First-principles data

We ran r2SCAN meta-GGA on Co1 Ir3 Sc2 Si4 in P-4m2 and found that its electric field gradient Vzz at Sc is 2.10 ×10²¹ V/m², its quadrupole asymmetry parameter for scandium is 0.09, its magnitude of the Sc quadrupole coupling constant is 11.1 MHz, its Sc NQR frequency ν_NQR (highest line) is 2.39 MHz, its electric field gradient Vzz at Co is -1.69 ×10²¹ V/m² and its quadrupole asymmetry parameter for cobalt is 0.00.

When Co2 Si1 Zn3 in Fd-3m is calculated with r2SCAN meta-GGA, the electric field gradient Vzz at Co is -1.55 ×10²¹ V/m², the quadrupole asymmetry parameter for cobalt is 0.00, the magnitude of the Co quadrupole coupling constant is 15.7 MHz, the Co NQR frequency ν_NQR (highest line) is 3.37 MHz, the electric field gradient Vzz at Zn is -6.74 ×10²¹ V/m² and the quadrupole asymmetry parameter for zinc is 0.51.

When At1 Cl3 Tl4 in Cmmm is calculated with r2SCAN+rVV10, the electric field gradient Vzz at At is 4.72 ×10²¹ V/m² and the quadrupole asymmetry parameter for astatine is 0.80.

We ran r2SCAN meta-GGA on Al1 Mg1 Pd2 in P4/mmm and found that its electric field gradient Vzz at Mg is 0.03 ×10²¹ V/m², its electric field gradient Vzz at Pd is 2.36 ×10²¹ V/m², its quadrupole asymmetry parameter for palladium is 0.47, its magnitude of the Pd quadrupole coupling constant is 37.7 MHz, its Pd NQR frequency ν_NQR (highest line) is 10.9 MHz and its electric field gradient Vzz at Al is 0.68 ×10²¹ V/m².